crystal  symmetry  system  method  remark  top zone-centre optical mode [cm^-1]
CsAgPo  P4/nmm  +2% biaxial strain in the (001) plane  DFT (LDA)  without LO-TO splitting  95